BLYP gives Mg4IrCu3 [P4/mmm] a density of electronic states g(E) within roughly 0.4 eV on either side of the Fermi level of 0.370 states/eV per atom.
PBEsol predicts that Pt_Au in Mg6AuZn [C2/m] (site fraction 1/4) has a density of electronic states g(E) within roughly 0.4 eV on either side of the Fermi level of 0.346 states/eV per atom.
HSE06 gives Ga_Ni in PdNiGe [P4/nmm] (with 25% gallium) a density of electronic states g(E) within roughly 0.4 eV on either side of the Fermi level of 0.361 states/eV per atom.
r2SCAN gives Cd substituting for Au in AuAg [P-6m2] (8.33% Cd) a density of electronic states g(E) within roughly 0.4 eV on either side of the Fermi level of 0.225 states/eV per atom.
MS1 predicts that Si_Al (14-fold site) in NpFe4Al8 [I4/mmm] (with 12.5% silicon) (remark: doubtful) has a density of electronic states g(E) within roughly 0.4 eV on either side of the Fermi level of 0.799 states/eV per atom, an electron spin polarization in an energy window around E_F of -61.79 %, a net spin magnetization integrated over the cell of 2.059 μB and a maximum spin magnetic moment on a single atom of 3.683 μB.
PBEsol gives MoN [P63/mmc] a density of electronic states g(E) within roughly 0.4 eV on either side of the Fermi level of 0.435 states/eV per atom.
HSE03 gives hP16-WB3 a density of electronic states g(E) within roughly 0.4 eV on either side of the Fermi level of 0.070 states/eV per atom.
r2SCAN predicts that Zr5Te6 [P-3m1] has a density of electronic states g(E) within roughly 0.4 eV on either side of the Fermi level of 0.561 states/eV per atom.